| Compound | Symmetry | System | Functional | Result |
|---|---|---|---|---|
| monoclinic Ge2PbSi | C2/m | - | PBEsol | lowest optical phonon at the zone centre (negative if imaginary) 30.61 cm⁻¹ |
| cubic AlCrNiTi | F-43m | +2.4% uniaxial strain parallel to [001] | r²SCAN | lowest optical phonon at the zone centre (negative if imaginary) 137.6 cm⁻¹ |
| BaCd2S3 | Immm | - | N12 | lowest optical phonon at the zone centre (negative if imaginary) -134.5 cm⁻¹ |
| hexagonal Cu5Si | P-62m | -1% uniaxial strain parallel to [11-20] | HSE06 | lowest optical phonon at the zone centre (negative if imaginary) 90.99 cm⁻¹ |
| hexagonal CdH6NaSc | P-6 | - | HSE06 | lowest optical phonon at the zone centre (negative if imaginary) 41.71 cm⁻¹ |
| rhombohedral ordered Cd0.25Zn0.75Se0.75Te0.25 | R3m | - | PET-OMAD-S (machine-learned potential) | lowest optical phonon at the zone centre (negative if imaginary) 29.86 cm⁻¹ |
| ZrCu2Ga | Fm-3m | - | HISS+SOC | lowest optical phonon at the zone centre (negative if imaginary) 146.8 cm⁻¹ |
| LaAg2SnGe | I4mm | - | PBEsol | lowest optical phonon at the zone centre (negative if imaginary) 40.60 cm⁻¹; resistivity from phonons at 300 K (in the basal plane) 17.98 μΩ cm; resistivity from phonons at 300 K (along c) 23.32 μΩ cm; electron-phonon coupling constant λ 0.268; electrons' mean free path at 300 K 13.15 nm |
| SnGeSi6 | P-42m | -2.4% biaxial strain in the (001) plane | PET-OMAD-S (machine-learned potential) | lowest optical phonon at the zone centre (negative if imaginary) 65.42 cm⁻¹ |
| trigonal La5O9Y | P31m | - | PBEsol | lowest optical phonon at the zone centre (negative if imaginary) 65.32 cm⁻¹; mean electronic relative permittivity 4.842; long-wavelength refractive index (mean over directions) 2.200; birefringence (extraordinary less ordinary index) -0.021 |
| Ga4C3 | R-3m | -0.8% biaxial strain in the (0001) plane | HSE06 | lowest optical phonon at the zone centre (negative if imaginary) 102.7 cm⁻¹ |
| rhombohedral FeLiO6Zr2 | R3 | - | Hartree-Fock | lowest optical phonon at the zone centre (negative if imaginary) 159.2 cm⁻¹ |
| GaBr2I | C2/m | - | rev-vdW-DF2 | lowest optical phonon at the zone centre (negative if imaginary) -63.91 cm⁻¹ |
| orthorhombic CuMoRhW | Pmmm | using the WMoRhPt cell parameters | HSE06 | lowest optical phonon at the zone centre (negative if imaginary) 107.2 cm⁻¹ |
| tetragonal Au5SbZr | P4/mmm | - | HSE06 | lowest optical phonon at the zone centre (negative if imaginary) 52.73 cm⁻¹ |
| GaAl6P7 | I-4m2 | - | PBEsol | lowest optical phonon at the zone centre (negative if imaginary) 70.28 cm⁻¹; mean electronic relative permittivity 8.610; mean lattice thermal conductivity at 300 K 41.66 W/(m K); lattice thermal conductivity across the c axis at 300 K 49.96 W/(m K); mean lattice thermal conductivity at 300 K with a single isotope of each element 42.06 W/(m K); long-wavelength refractive index (mean over directions) 2.934 |